crystal, space group, functional, result
Sr2BiVO6, No. 36, r²SCAN, density 5.33 g/cm³; energy above competing phases -2 meV/atom; cohesive energy 5.42 eV/atom
CdAl, P-3m1, r²SCAN+rVV10, density 6.16 g/cm³; energy above competing phases 42 meV/atom; cohesive energy 2.49 eV/atom; states at Fermi level 0.32 per eV per atom
Bi2Si4O11, No. 84, r²SCAN, density 4.16 g/cm³; energy above competing phases 72 meV/atom; cohesive energy 5.68 eV/atom
Hf3Ge2Nb2N4, No. 187, r²SCAN, density 10.49 g/cm³; cohesive energy 6.61 eV/atom; states at Fermi level 0.399 per eV per atom
W3SbSe5, No. 8, r²SCAN+rVV10, density 9.40 g/cm³; cohesive energy 4.99 eV/atom
HgZn2BeTe4, No. 121, r²SCAN+rVV10, density 6.33 g/cm³; energy above competing phases 6 meV/atom; cohesive energy 2.67 eV/atom
orthorhombic CaHfO3, Pnma, r²SCAN, density 6.97 g/cm³; energy above competing phases -38 meV/atom; cohesive energy 7.05 eV/atom
BaRuSi, P4/nmm, r²SCAN, density 4.95 g/cm³; energy above competing phases -26 meV/atom; cohesive energy 4.96 eV/atom; states at Fermi level 0.49 per eV per atom
Li4CaMo3O12, No. 122, r²SCAN, density 3.86 g/cm³; energy above competing phases 68 meV/atom; cohesive energy 5.35 eV/atom
Ni3Ga4, R-3m, r²SCAN, density 8.25 g/cm³; energy above competing phases 41 meV/atom; cohesive energy 3.99 eV/atom; states at Fermi level 0.46 per eV per atom
Al2WO6, No. 150, r²SCAN+U, density 6.45 g/cm³; energy above competing phases 69 meV/atom
RuIr2Zn9, I4/mmm, r²SCAN, density 10.99 g/cm³; energy above competing phases 6 meV/atom; cohesive energy 3.05 eV/atom; states at Fermi level 0.32 per eV per atom